Simulation summary

Task: estimate the HSE06+D3(BJ) result for TiPtS3Se in P3m1.
Answer: ΔE_f -0.65 eV per atom

Q: What does MACE-MPA-0 (machine-learned potential) give for wolframite TaInO4 in #13?
A: The ΔE_f is -2.52 eV per atom.

Task: estimate the HSE06+D3(BJ) result for Sb4S3SeTe2 in #160.
Answer: ΔE_f -0.22 eV per atom

Q: What does MACE-MPA-0 (machine-learned potential) give for GaZnPO in #29?
A: The ΔE_f is -0.94 eV per atom.

Task: estimate the r2SCAN result for Li4SrP2 in #166.
Answer: ΔE_f -0.97 eV per atom

Task: estimate the SCAN result for BaSi2 in #212 (remark: doubtful: it includes the strain energy of another functional's geometry).
Answer: ΔE_f -0.38 eV per atom
Experiment gives BaSi2 (Pnma) a formation enthalpy of -36.6 kcal/mol (298 K).

Q: What does optB88-vdW give for NiV3Ta2 in #166?
A: The ΔE_f is -0.14 eV per atom.

Q: What does PBEsol give for KRb3Sr4As4 in I4mm?
A: The ΔE_f is -0.77 eV per atom.

Task: estimate the r2SCAN+D3(BJ) result for Si2STeSe2 in Cm.
Answer: ΔE_f -0.45 eV per atom

Q: What does SevenNet-l3i5 (machine-learned potential) give for Al2GaZn2 in #164?
A: The ΔE_f is 0.09 eV per atom.

Q: What does rVV10 give for GaNbN2 in #156?
A: The ΔE_f is -0.49 eV per atom.

Q: What does r2SCAN give for Zn2Y3Sr in #123?
A: The ΔE_f is -0.18 eV per atom.

Q: What does MACE-MPA-0 (machine-learned potential) give for PdSr2 in #225?
A: The ΔE_f is -0.43 eV per atom.

Task: estimate the r2SCAN result for MgHg2PbS4 in #82.
Answer: ΔE_f -0.62 eV per atom

Q: What does r2SCAN give for V2Ni2GeSi in P4mm?
A: The ΔE_f is -0.41 eV per atom.

Q: What does SCAN+rVV10 give for SiSeS in #4?
A: The ΔE_f is -0.65 eV per atom.

Q: What does PBEsol give for GaTi4C2Se in #187?
A: The ΔE_f is -1.00 eV per atom.

Q: What does HSE06 give for PdNbSi in #189 (remark: doubtful: it includes the strain energy of another functional's geometry)?
A: The ΔE_f is -0.74 eV per atom.

Q: What does r2SCAN+SOC give for AuAgBa2Sb2 in #187 (remark: doubtful: it includes the strain energy of another functional's geometry)?
A: The ΔE_f is -1.00 eV per atom.

Task: estimate the LDA result for Sn2Cs2Br3Cl2I in #38.
Answer: ΔE_f -1.49 eV per atom

Q: What does PBEsol give for GaInSc4N6 in #10?
A: The ΔE_f is -1.33 eV per atom.

Q: What does PBEsol give for ScAlO3 in R32?
A: The ΔE_f is -3.28 eV per atom.

Q: What does r2SCAN+D3(BJ) give for HfTeSe in C2/m?
A: The ΔE_f is -1.27 eV per atom.

Q: What does PBEsol give for TaGe2 in #70?
A: The ΔE_f is -0.27 eV per atom.